{"formula": "O2PbSn", "case": "freestanding sheet, uniaxial strain of +0.5% in the sheet plane, transverse to the shortest primitive vector", "xc": "MS2", "theoretical smallest direct gap [eV]": 2.697}
{"formula": "O3SrZr", "sg": "R3m, No. 160", "xc": "LAK", "hole mass (harmonic mean over directions) [m_e]": 1.398}
{"formula": "Sb2RuFeO6", "sg": "R3", "xc": "r²SCAN", "remark": "doubtful: the cells may be in different spin or electronic states, so their differences needn't come from the stated change", "density of states within about 0.2 eV of the Fermi level [states/eV per atom]": 0.558, "spin polarisation near the Fermi level [%]": 56.04}
{"formula": "SSe3Sn2", "sg": "P-3m1, No. 164", "case": "pressure: 0.5 GPa", "xc": "HSE06@PBE", "theoretical smallest direct gap [eV]": 1.611}
{"formula": "alpha-BW", "sg": "I41/amd, No. 141", "case": "uniaxial [110] strain of -3%", "xc": "r²SCAN", "lattice constant a [Å]": 3.090, "lattice constant c [Å]": 17.11, "density [g/cm³]": 15.84, "mean distance to the nearest neighbour [Å]": 2.065, "shortest distance from B to its first shell of neighbours [Å]": 1.868, "longest distance from B to its first shell of neighbours [Å]": 1.868, "observed": "unstrained BW (Bg, I41/amd): a = 3.13, c = 16.96 Å; unstrained BW (α, tetragonal, I41/amd): density 16 g/cm³ (theoretical density)"}
{"formula": "Hf2N5NbTi2", "sg": "I4mm, No. 107", "xc": "PET-OMat-S (machine-learned potential)", "elastic constant C44 [GPa]": 85.22, "Poisson's ratio (Hill average)": 0.291, "longitudinal speed of sound in a polycrystal [km/s]": 6.753, "transverse speed of sound in a polycrystal [km/s]": 3.664, "elastic Debye temperature [K]": 549.9}
{"formula": "InSb", "sg": "Immm, No. 71", "xc": "WC", "remark": "doubtful: it includes the strain energy of another functional's geometry", "energy relative to the wurtzite structure [meV/atom]": 38.38}
{"formula": "CdGeO2", "sg": "P4/nmm, No. 129", "case": "constrained to the CdSnO2 lattice", "xc": "HSEsol", "theoretical band gap [eV]": 1.99}
{"formula": "Mo3O12W", "sg": "Pm, No. 6", "xc": "r²SCAN+rVV10", "remark": "doubtful: it includes the strain energy of another functional's geometry", "formation energy [eV/atom]": -2.15}
{"formula": "Mg2SnGeN4", "sg": "Pc", "case": "-1% biaxial strain in the (001) plane", "xc": "mBJ", "mean electron effective mass [m_e]": 0.30}
{"formula": "B2Li3MnO6", "sg": "P21/c, No. 14", "xc": "r²SCAN", "theoretical gap between filled and empty bands at the mesh's k-points, which can be wider than the band gap (0 if under 0.1 eV) [eV]": 1.22}
{"formula": "InS2SbTe", "sg": "Imm2, No. 44", "xc": "PBEsol", "remark": "doubtful: it includes the strain energy of another functional's geometry", "formation energy [eV/atom]": -0.15}
{"formula": "Cd2Cl3P3Zr2", "sg": "C2/m, No. 12", "case": "uniaxial [001] strain of +2%", "xc": "PBE+D3(BJ)", "longest distance from P to its first shell of neighbours [Å]": 2.700, "mean transverse strain [%]": -0.866}
{"formula": "hexagonal SeZn", "case": "(0001) biaxial strain, ε = -2%", "xc": "PBE", "strain normal to the (0001) plane [%]": 1.146}
{"formula": "Al9Ta2V", "sg": "Fmmm, No. 69", "xc": "PBE", "density [g/cm³]": 5.804, "mean distance to the nearest neighbour [Å]": 2.688, "lattice constant a [Å]": 5.426, "lattice constant b [Å]": 8.504, "lattice constant c [Å]": 16.26, "mean distance from the V site to its 12 nearest neighbours [Å]": 2.799}
{"formula": "GaVTe4", "sg": "P-6m2", "case": "on the lattice of AlVTe4", "xc": "vdW-DF-cx", "density of states within about 0.2 eV of the Fermi level [states/eV per atom]": 0.744, "spin polarisation near the Fermi level [%]": -23.45, "largest spin moment on one atom [μB]": 0.751}